Simulation summary

amorphous multicomponent oxide with In, Ga and Zn cations in a mole ratio of 1:3:2, O atom (bonded to 1 In, 2 Ga and 1 Zn; to 1 In, 1 Ga and 1 Zn without the defect; 3.65 Å from the defect) at an O vacancy (charge +2; the missing O was bonded to 3 Ga; nearest metals Ga at 1.7 Å, Ga at 1.9 Å, Zn at 3.1 Å, Zn at 3.3 Å and Ga at 3.4 Å); r2SCAN (remark: such values missed their lab check; a learned potential made the glass; includes a lasting rearrangement of the glass); nuclear quadrupole coupling constant C_Q of ¹⁷O 4.31 MHz; electric field gradient asymmetry parameter 0.43
cubic CoSi [P213, #198], substitutional W on the Co site (W_Co); r2SCAN + defect scattering theory (remark: not checked against measurements; only the initial slope, as a whole at.% may add far less); Δρ0/c in the dilute limit 734 μΩ cm per at.%
amorphous multicomponent oxide with In, Ga and Zn cations in a mole ratio of 2:1:3, Zn atom (neighbours O at 1.88 and 1.96 Å; H at 1.59 Å; nearest metal Zn at 2.66 Å; 1.59 Å from the defect) at an O vacancy holding two H (charge +2; as one H on metal and a hydroxyl; the missing O was bonded to 1 In and 2 Zn; nearest metals Zn at 1.9 Å, In at 2.2 Å, Zn at 2.4 Å, In at 3.1 Å and Zn at 3.6 Å); LAK ΔSCF on r2SCAN geometries (remark: not checked against measurements; a learned potential made the glass; without the cell's charged background, about 0.2 eV higher per unit of positive charge); Zn 2p core-level binding energy shift relative to the Zn average in the defect-free film 1.25 eV
gas-phase negative ion formation via e⁻ + Si(GeH3)Cl3 → Si(GeH3)Cl2⁻ + Cl; ωB97M-V//ωB97X-D3(BJ) (remark: not checked against measurements); thermodynamic threshold energy at 0 K 2.02 eV
rearranged form of amorphous Si3N4 with F and NH, after replacing 5.2 N per nm² by 3 F each, 1.16 nm² supercell; r2SCAN+rVV10 (remark: a rebuilt layer, which a real surface needn't reach; one patch of a glass that a learned potential made); HOMO level of the slab's upper half relative to vacuum -7.98 eV; conduction band minimum of the slab's upper half relative to vacuum -2.74 eV
AlH(N(CH3)3)* decomposition to AlH* and N(CH3)3* on the aluminum-terminated (110) surface of Al3Ti; harmonic transition-state theory on rev-vdW-DF2 (remark: this method missed its lab check on barriers); log10 of the forward rate constant in s⁻¹ at 200 °C 8.1; log10 of the forward rate constant in s⁻¹ at 300 °C 9.1; log10 of the forward rate constant in s⁻¹ at 400 °C 9.8; log10 of the reverse rate coefficient in s⁻¹ per surface site at 300 °C, for unit coverages of the reacting species 8.0
amorphous multicomponent oxide with In, Ga and Zn cations in a mole ratio of 4:2:3, In atom (bonded to 5 O; 3.78 Å from the defect) at an O vacancy holding one H (charge -1; as H on metal; the missing O was bonded to 1 In, 1 Ga and 2 Zn; nearest metals In at 1.4 Å, In at 2.1 Å, In at 2.1 Å, Zn at 3.0 Å and Ga at 3.4 Å); LAK on r2SCAN geometries (remark: such values missed their lab check, which had only other elements; a learned potential made the glass; metals trap two of the electrons, and in HSE06 such forms are almost never as stable as charge +1); ¹¹⁵In quadrupolar coupling constant C_Q -182 MHz
Ge-O scission by HOAc (aqueous, GeO2 modeled as the cluster Ge(OH)3-OGe(OH)3), 3 additional explicit H₂O, etchant at 1 mol L⁻¹, associative reaction path; ωB97M-V/SMD//B3LYP-D4 (remark: this method missed its lab check); electronic energy ΔE of the product complex referenced to the free reactants -49.3 kJ mol⁻¹
amorphous multicomponent oxide with In, Ga and Zn cations in a mole ratio of 3:1:2, O atom (bonded to 2 In and 1 Ga; 3.42 Å from the defect) at an O vacancy (charge 0; the missing O was bonded to 1 In and 3 Zn; nearest metals In at 1.7 Å, Zn at 2.0 Å, Zn at 2.3 Å, Zn at 2.5 Å and Zn at 3.4 Å); LAK on r2SCAN geometries (remark: such values missed their lab check; a learned potential made the glass; it may ionize in a larger cell); nuclear quadrupole coupling constant C_Q of ¹⁷O 4.90 MHz
gaseous TaF5(AsH3), name: (arsine)pentafluorotantalum; B2GP-PLYP-D3(BJ)//ωB97X-D3(BJ) (remark: not checked against measurements); vertical ionization energy 11.72 eV; adiabatic ionisation potential (AIP) for forming the cation as weakly bound fragments 9.71 eV; vertical electron affinity 0.04 eV; electron affinity (adiabatic) 0.77 eV; vertical photodetachment energy of the anion 1.55 eV
4H-SiC, substitutional Pt on the Si site (Pt_Si), at the h site of Si, total magnetic moment 1 μ_B for q = +1 and 2 μ_B for q = 0; r2SCAN (remark: the spin is unsure); mass-weighted lattice relaxation ΔQ between the +1 and 0 charge states 0.74 amu^½ Å; maximum ionic displacement between the +1 and 0 charge states 0.07 Å
amorphous Ta2O5 (4.7 OH per nm²) with Ru(EtCp)2 chemisorbed at a surface O-H site as O-Ru(EtCp)* after loss of one ethylcyclopentadiene molecule, reaction Ru(EtCp)* + H2 → RuH* + EtCpH, surface cell area 1.27 nm²; HSE06-D3(BJ)//r2SCAN+rVV10 (remark: not checked against measurements; a lower path may exist; one patch of a glass that a learned potential made; the adsorbed molecule has a nearly broken bond; the saddle covers only part of the step; the slab has a lower form); activation barrier from the adsorbed state 1.49 eV